ordered In0.8Al0.2P (R3m) by GGA-PBEsol → electron effective mass 0.07 m_e
LiK5Se3 (P-62m) by MS2 → electron effective mass 0.34 m_e
InScYN3 (Cm), sheared by +3% between the [001] and [010] axes by GGA-PBEsol → electron effective mass 0.36 m_e
AlAgSSe (Cc) by GGA-PBEsol → electron effective mass 0.16 m_e
ScAlN2 (P3m1) by GGA-PBE → electron effective mass 1.10 m_e
ordered In0.75Ga0.25S, two-dimensional (2D) nanosheet, both in-plane lattice constants changed by -0.5% by GGA-PBEsol → electron effective mass 0.24 m_e
Bi2Sb4Se6Te3, two-dimensional (2D) nanosheet, both in-plane lattice constants changed by -2.4% by GGA-PBE → electron effective mass 0.10 m_e
ordered KTa0.5Nb0.5O3 (Fm-3m) by r²SCAN → electron effective mass 0.42 m_e
ordered In0.25Ga0.5Al0.25As (Pm), uniaxially strained by +2.4% along [010], zero transverse strain by GGA-PBEsol (remark: doubtful: the gap is so narrow that the bands may be inverted) → electron effective mass 0.03 m_e
InGaS2 (P-6m2) by r2SCAN+D4 → electron effective mass 0.19 m_e
MgZnTe2 (P3m1), -1.2% biaxial strain in the (0001) plane by GLLB-SC → electron effective mass 0.15 m_e
Sc2O2Se (I4/mmm), P = 10 GPa by GGA-PBEsol → electron effective mass 3.31 m_e
TiSiC2 (P3m1) by r²SCAN → electron effective mass 0.29 m_e
ordered Ge0.375Si0.625 (Cm), uniaxial strain ∥ [100]: +2% by GGA-PBE → electron effective mass 0.28 m_e
ordered Si1.5Ge1.5N4 (Pm), under biaxial strain of -0.5% in the (001) plane by DFT-LDA → electron effective mass 0.45 m_e
RuSbS (P2_1/c) by GGA-PBE (remark: doubtful) → electron effective mass 0.63 m_e
4H-zinc monosulfide, under biaxial strain of +1.5% in the (0001) plane by DFT-LDA → electron effective mass 0.17 m_e [experiment: unstrained ZnS (phase not stated): electron mass 0.28 m_e (300 K)]
NbScCa2O6 (P4/mmm), constrained to the Sr2ScNbO6 lattice by rSCAN (remark: doubtful) → electron effective mass 0.45 m_e
ordered K0.75Rb0.25F (Cmmm) by GGA-PBE → electron effective mass 0.53 m_e
ordered PbHf0.5Ti0.5O3 (Fm-3m), uniaxial strain ∥ [110]: +2.4% by GGA-PBEsol → electron effective mass 0.29 m_e
ordered Zr0.5Ti0.5O2 (P2_1/m), P = 6 GPa by GLLB-SC (remark: doubtful: the cell's symmetry or starting geometry may have kept it from a lower structure) → electron effective mass 1.50 m_e
ordered Mg0.5Hg0.25Zn0.25S (Cm) by PBE+D3 → electron effective mass 0.19 m_e
CsCNS (Pnma) by GGA-PBEsol → electron effective mass 0.89 m_e
ordered MoSe0.5Te1.5 (P-3m1), ordered P-3m1 structure with 20% unlike-atom pairs by DFT-LDA (remark: doubtful) → electron effective mass 0.74 m_e
TiZrN2O (Cc), under biaxial strain of -2% in the (001) plane by r²SCAN → electron effective mass 1.18 m_e
BaLi4N2 (I4_1/amd), +1% biaxial strain parallel to (110), zero out-of-plane strain by PBE+D3(BJ) → electron effective mass 0.29 m_e
cubic potassium cadmium trifluoride (Pm-3m) by RPBE → electron effective mass 0.44 m_e
Sr2ScS3F (I4mm), at 1.5 GPa by GGA-PBE (remark: doubtful) → electron effective mass 0.38 m_e
platinum(IV) selenide, two-dimensional (2D) nanosheet by GGA-PBEsol → electron effective mass 0.29 m_e
PbBr2, sheet by DFT-LDA → electron effective mass 0.29 m_e
LaYAl2O6 (P4/mmm) by GGA-PBEsol → electron effective mass 0.50 m_e
BaSrTi2O6 (Pm), +2.4% biaxial strain in the (100) plane, other dimensions held by rVV10 → electron effective mass 0.72 m_e